DFT results

We ran transition-state theory on optB88-vdW//r²SCAN+rVV10 on MoCl5 adsorbed on a full inhibitor layer of aniline (bound by aniline → C6H6N* + H*; 1.4 per nm²) on amorphous SiO2 after drying, with exposed, strained Si and a free OH coverage of 1.4 per nm² (surface cell area 1.45 nm², p = 10 Pa) (remark: not checked against measurements; one patch of a glass that a learned potential made; the slab has a lower form; with estimated vibrations) and found that its base-10 logarithm of the equilibrium fractional coverage of the intact adsorbate at 400 °C, without reactions is -5.2.